{"compound": "rhombohedral Rb2FCl", "space_group": "R-3m, #166", "method": "r²SCAN", "frequency of the lowest Γ-point optical mode (negative values denote imaginary frequencies) [cm-1]": 69.34}
{"compound": "tetragonal SrRhSi6", "space_group": "P4/mmm, #123", "system": "on the lattice of SrRhAl6", "method": "HSE", "calculated bandgap [eV]": 0.00}